DFT results

Within r2SCAN, rock-salt TmAs is found to have a density of states within about 0.2 eV of the Fermi level of 3.276 states/eV per atom, a mean Fermi velocity of 0.943 10⁵ m/s, a spin polarisation near the Fermi level of -90.43 % and a largest spin moment on one atom of 1.631 μB.

V4Al5 in I4/mmm, tetragonal was studied in r2SCAN, where its lattice constant a equals 8.475 Å, its lattice constant c equals 3.565 Å, its density equals 4.392 g/cm³, its mean distance to the nearest neighbour equals 2.651 Å and its shortest distance between two atoms equals 2.614 Å.